First-principles data

According to HSE06, Rb2BaCdBi2 in Pmc21 has a calculated smallest direct band-gap energy E_g,dir of 0.20 eV and a calculated band gap including spin-orbit coupling of 0.00 eV.

At the HSE06 level, C12H14N4O4Zn in C2/c shows a calculated smallest direct band-gap energy E_g,dir of 4.71 eV and a calculated band gap including spin-orbit coupling of 4.68 eV.